DFT results

| formula | space group | case | theory | remark | result |
|---|---|---|---|---|---|
| V₅Ru₆Zn (010) surface | Cmmm | slab thickness = 18.9 Å | LDA | doubtful: it includes the strain energy of another functional's geometry | surface energy γ 3.3 J m⁻² |
| Sc₄CP₂ (010) surface | Pbam | slab thickness = 5.2 Å | GGA-PBEsol | - | electronic DOS in a window of about ±0.2 eV centered on the Fermi energy 1.096 states/eV per atom |